First-principles data

The reaction O-[C3H9Si]* + TiBr4 → O-TiBr3* + [C3H9Si]Br at a full inhibitor layer of (dimethylamino)trimethylsilane (bound by SiMe3(NMe2) + H* → SiC3H9* + C2H7N; 2.8 per nm²) on a-SiO₂ (4.1 OH/nm²) (10 Pa gas pressure, 1.45 nm² cell) was studied in transition-state theory on optB88-vdW//r²SCAN+rVV10 (remark: not checked against measurements; one patch of a glass that a learned potential made; the slab has a lower form; with estimated vibrations), where its Arrhenius parameter Ea for the rate constant from the adsorbed state at 400 °C equals 1.92 eV, its log10 of the forward rate constant from the adsorbed state (s⁻¹) at 400 °C equals -2.3, its log10 kr (reverse reaction, kr in s⁻¹) at 400 °C equals 2.6 and its log10 of the fraction of impinging molecules that react at 400 °C equals -15.2.
Within transition-state theory on ωB97M-V//r²SCAN+rVV10, the reaction O-H* + LaCp3 → O-La(C5H5)2* + CpH (LaCp3 = tris(cyclopentadienyl)lanthanum) at a full inhibitor layer of butanethiol (bound by BuSH + OH* → C4H9S* + H2O; 3.3 per nm²) on a-HfO₂ (6.7 OH/nm²) (10 Pa gas pressure, 1.19 nm² cell) (remark: not checked against measurements; one patch of a glass that a learned potential made; the inhibitors move aside, over an unknown barrier; with estimated vibrations) is found to have an Arrhenius parameter Ea for the rate constant from the adsorbed state at 250 °C of 2.17 eV, a log10 of the forward rate constant from the adsorbed state (s⁻¹) at 250 °C of -7.8, a log10 kr (reverse reaction, kr in s⁻¹) at 250 °C of 7.4 and a log10 of the fraction of impinging molecules that react at 250 °C of -12.6.